Simulation summary

At the DFT (r2SCAN) level, CdHfBi (Fmmm) shows a lattice parameter c of 14.75 Å, a ρ$_{calc}$ of 11.16 g/cm³, an average nearest-neighbor distance ⟨d$_{NN}$⟩ of 3.068 Å and an average nearest-neighbor distance around Cd (CN = 9) of 3.121 Å.

According to hybrid DFT (HSE06), titanium substituting for lead (3-fold site) in red lead (Pb$_3$O$_4$) (1/12 substitution) has a lattice parameter c of 6.738 Å, a mean dopant–neighbour distance over the 3 closest atoms of 1.802 Å and a relative change in volume per atom of -0.506 %.

According to rev-vdW-DF2, Se$_2$Te (C2) has a lattice parameter c of 5.448 Å and a ρ$_{calc}$ of 5.750 g/cm³.

At the DFT (r2SCAN) level, phosphorus substituting for aluminum in rhombohedral LaAlO$_3$ (R-3c) (x_P = 25%) shows a lattice parameter c of 13.79 Å, a mean dopant–neighbour distance over the 6 closest atoms of 2.136 Å and a relative change in volume per atom of 10.18 %.

At the DFT (r2SCAN) level, CaPbTi$_2$O$_6$ (P4mm) (remark: doubtful) shows a lattice parameter c of 8.325 Å.

At the DFT (PBEsol) level, Ge$_4$Sn$_2$SeTe$_5$ (Cm) shows a lattice parameter c of 21.07 Å, a ρ$_{calc}$ of 6.368 g/cm³, an average nearest-neighbor distance ⟨d$_{NN}$⟩ of 2.853 Å and an average nearest-neighbor distance around Se (CN = 6) of 2.927 Å.

According to hybrid DFT (HSE06), iridium substituting for hafnium in t-HfO$_2$ (1/8 substitution) has a lattice parameter c of 5.262 Å, a mean dopant–neighbour distance over the 4 closest atoms of 1.995 Å and a relative change in volume per atom of 1.494 %.

According to r²SCAN+D3(BJ), arsenic substituting for bismuth in Bi$_2$Ge$_3$O$_9$ (P6$_3$/m) (1/4 substitution) (remark: doubtful) has a lattice parameter c of 9.754 Å.

At the DFT (r2SCAN) level, carbon substituting for oxygen (3-fold site) in monoclinic BaBiO$_3$ (C2/m) (x_C = 16.7%) (remark: doubtful) shows a lattice parameter c of 6.277 Å.

According to DFT (PBEsol), germanium substituting for aluminum in CuAlCl$_4$ (I-4) (1/5 substitution) has a lattice parameter c of 10.00 Å, a mean dopant–neighbour distance over the 4 closest atoms of 2.382 Å and a relative change in volume per atom of 3.195 %.

At the hybrid DFT (HSE06) level, sulfur substituting for oxygen (next to 1 Mo) in La$_6$MoO$_{12}$ (R-3) (x_S = 8.33%) shows a lattice parameter c of 10.16 Å, an average nearest-neighbor distance at the doped site of 2.620 Å and a relative change in volume per atom of 6.260 %.

According to hybrid DFT (HSE06), selenium substituting for oxygen in tetragonal rutile SnO$_2$ (x_Se = 12.5%) has a lattice parameter c of 3.215 Å, a mean dopant–neighbour distance over the 3 closest atoms of 2.493 Å and a relative change in volume per atom of 14.89 %.

At the DFT (r2SCAN) level, Ti$_5$V$_3$Al$_2$N$_6$ (P3m1) (remark: doubtful: the cells may be in different spin or electronic states, so their differences needn't come from the stated change) shows a lattice parameter c of 22.91 Å.

According to DFT (r2SCAN), germanium substituting for aluminum (next to 6 Pt and 6 W) in WPtAl (I-4m2) (1/8 substitution) has a lattice parameter c of 22.36 Å, a mean dopant–neighbour distance over the 12 closest atoms of 2.830 Å and a relative change in volume per atom of 0.692 %.

At the DFT (r2SCAN) level, beryllium substituting for germanium in MgGeP$_2$ (I-42d) (1/8 substitution) (remark: doubtful: two programs disagree under PBEsol) shows a lattice parameter c of 10.57 Å.

According to DFT (r2SCAN), niobium substituting for tantalum (site 5 of 5) in Ta$_5$WTiC$_7$ (R3m) (x_Nb = 5%) (remark: doubtful: the cells may differ in a second way, such as a distortion that only some of them made, so their differences needn't come from the stated change) has a lattice parameter c of 53.72 Å and a relative change in volume per atom of 0.171 %.

At the DFT (PBEsol) level, Sr$_2$Au$_3$Ga$_4$Sb (C222) shows a lattice parameter c of 10.97 Å.

At the DFT (PBEsol) level, Ta8Al (C2/m) shows a lattice parameter c of 3.358 Å, a ρ$_{calc}$ of 15.54 g/cm³, an average nearest-neighbor distance ⟨d$_{NN}$⟩ of 2.821 Å and an average nearest-neighbor distance around Al (CN = 8) of 2.829 Å.

At the DFT (r2SCAN) level, indium substituting for palladium in Co$_3$Pd$_2$ (P6$_3$/mmc) (x_In = 25%) (remark: doubtful) shows a lattice parameter c of 21.08 Å.

According to hybrid DFT (HSE06), HfZr$_2$TiS$_4$O$_4$ (C2) (remark: doubtful: two programs disagree under PBEsol) has a lattice parameter c of 5.220 Å.

According to DFT (r2SCAN), silicon substituting for carbon (site 2 of 2) in TiNbC (R3m) (1/8 substitution) has a lattice parameter c of 15.30 Å, a mean dopant–neighbour distance over the 6 closest atoms of 2.379 Å and a relative change in volume per atom of 4.095 %.

According to DFT (r2SCAN), HfNi$_4$Ga$_3$ (P4/mmm) (remark: doubtful: two programs disagree under PBEsol) has a lattice parameter c of 5.933 Å.

At the hybrid DFT (HSE06) level, Sn substituting for Ge (site 1 of 2) in ScGeSbTe4 (Cm) (25% Sn) (remark: doubtful) shows a lattice parameter c of 12.11 Å and a relative change in volume per atom of 1.534 %.

According to DFT (r2SCAN), antimony substituting for palladium (4-fold site) in Pd$_2$Si (P31m) (1/18 substitution) has a lattice parameter c of 3.434 Å, a mean dopant–neighbour distance over the 4 closest atoms of 2.730 Å and a relative change in volume per atom of 4.662 %.